Computed values

Task: estimate the DFT (r2SCAN) result for tetragonal GaScN2 in P4/mmm, tetragonal.
Answer: incompressibility 214 GPa

Q: What does HSEsol give for tetragonal SnMgO2 in P4/nmm, tetragonal?
A: The calculated bandgap energy is 2.15 eV.

Q: What does DFT (PBE) give for monoclinic Ni2WTiSi4 in P2/m, monoclinic (at 2 GPa)?
A: The DOS within ~0.2 eV of E_F is 0.462 states/eV per atom.

Q: What does DFT (PBEsol) give for monoclinic AlIn6N3Sb4 in Cm, monoclinic (at 0.5 GPa)?
A: The V/N is 24.3 Å³/atom.

Q: What does PBE0@PBE give for AlTaO4 in C2/m (-3.6% biaxial strain in the (001) plane)?
A: The calculated smallest direct gap is 7.061 eV.

Task: estimate the PET-OMAD-S+D3(BJ) (machine-learned potential) result for tetragonal AlInP2 in P-4m2, tetragonal (+0.5% uniaxial strain along [110]).
Answer: lowest ω_opt(Γ) (< 0 if imaginary) 84.07 1/cm

Q: What does DFT (PBE) give for monoclinic InSc3N4 in C2/m, monoclinic (-0.5% biaxial strain in the (001) plane)?
A: The m_h* (harmonic average over directions) is 0.597 m_e, the E(ε) − E(0) is 0.790 meV/atom and the ⟨σ_∥⟩ (tension positive) is -1.950 GPa.

Q: What does MACE-MPA-0+D3(BJ) (machine-learned potential) give for tetragonal PbZr2SiO8 in I-4, tetragonal (remark: without LO-TO splitting)?
A: The ω_max(Γ) is 767 1/cm.